First-principles data

Crystal & Symmetry & Method & Remark & Mean electron effective mass [m_e] \\
\hline
triclinic Lu$_5$ScWO$_{12}$ & P1, triclinic & PBEsol & doubtful & 2.65 \\